Calculated properties

When Ca2PdAs (calcium palladium arsenide) (Amm2) is calculated with r²SCAN, the density is 4.51 g/cm³, the cohesive energy is 3.76 eV/atom and the states at Fermi level is 0.566 per eV per atom.